DFT results

| Compound | Space group | Case | Theory | Result |
|---|---|---|---|---|
| orthorhombic SnZnCu<sub>2</sub>S<sub>2</sub>Te<sub>2</sub> | No. 42 | at a pressure of 4 GPa | HISS | calculated band gap 0.9 eV |
| orthorhombic Pd<sub>6</sub>WTa | No. 65 | - | DFT (PBEsol) | v<sub>L</sub> (polycrystal) 5.264 km/s; polycrystalline shear wave velocity 2.735 km/s; Θ<sub>D</sub> (elastic) 371.8 K |